{"compound": "LaRh₃Cu₂", "space_group": "P6/mmm", "method": "r2SCAN", "log moment slope with log volume": 8.87, "hydrostatic bulk modulus [GPa]": 155}
{"compound": "Ba₇Al₁₀", "space_group": "R3̄m", "method": "r2SCAN", "log moment slope with log volume": -0.26, "hydrostatic bulk modulus [GPa]": 32.1}
{"compound": "Hf3Fe8Sn", "space_group": "R3m", "method": "r2SCAN", "log moment slope with log volume": 1.01, "hydrostatic bulk modulus [GPa]": 154}
{"compound": "Ba₆RhPd₂Au", "space_group": "R3", "method": "r2SCAN", "log moment slope with log volume": -3.09, "hydrostatic bulk modulus [GPa]": 21.0}
{"compound": "Ba2Ti2O5", "space_group": "P4/mmm", "method": "r²SCAN+U", "log moment slope with log volume": 1.92, "hydrostatic bulk modulus [GPa]": 125}
{"compound": "FeNi₆Cu", "space_group": "P4/mmm", "method": "r2SCAN", "log moment slope with log volume": 0.63, "hydrostatic bulk modulus [GPa]": 208}
{"compound": "Y3Fe2Ge4", "space_group": "C2/m", "method": "r2SCAN", "log moment slope with log volume": 0.97, "hydrostatic bulk modulus [GPa]": 89.1}
{"compound": "Y₂MnIr₃P₄", "space_group": "P4̄m2", "method": "r2SCAN", "log moment slope with log volume": 1.15, "hydrostatic bulk modulus [GPa]": 162}
{"compound": "Ba₆Pd₂Au", "space_group": "C2/m", "method": "r²SCAN+rVV10", "log moment slope with log volume": -2.19, "hydrostatic bulk modulus [GPa]": 12.2}
{"compound": "YbFe₆Ge₆", "space_group": "P6/mmm", "method": "r2SCAN", "log moment slope with log volume": 0.84, "hydrostatic bulk modulus [GPa]": 126}
{"compound": "TaFeRuGe", "space_group": "F-43m", "method": "r2SCAN", "log moment slope with log volume": 2.10, "hydrostatic bulk modulus [GPa]": 221}
{"compound": "ZrTi₂Al₄", "space_group": "I4/mmm", "method": "r2SCAN", "log moment slope with log volume": 1.92, "hydrostatic bulk modulus [GPa]": 117}
{"compound": "EuMn₂O₅", "space_group": "Pbam", "method": "r²SCAN+U", "log moment slope with log volume": 0.21, "hydrostatic bulk modulus [GPa]": 158}
{"compound": "V₂Pd₉Bi", "space_group": "P4/mmm", "method": "r2SCAN", "log moment slope with log volume": 0.99}
{"compound": "MnNi₅", "space_group": "Amm2", "method": "r2SCAN", "log moment slope with log volume": 0.66, "hydrostatic bulk modulus [GPa]": 188}
{"compound": "CuCrTe₄", "space_group": "P2/m", "method": "r²SCAN+rVV10", "log moment slope with log volume": 0.47, "hydrostatic bulk modulus [GPa]": 35.8}